H-capped Si0.5Ge0.5(100)-(2×1) surface (one H per dimer atom) in which 6.5 H per nm² have been exchanged for F, recoil ejection of Si from the surface, kick along the outward normal to the Si atom and not to its ligands, which has 3 Si-F and 1 Si-Ge bonds to the surface or its ligands and lies 0.98 Å below the highest atom, 1.22 nm² cell at 0 K; DFT-r2SCAN; mean length of its Si-F bonds to the surface or its ligands (before the kick): 1.58 Å; length of its Si-Ge bond to the surface or its ligands (before the kick): 2.37 Å; mean Bader charge on the bonded F neighbors before the kick: -0.83 e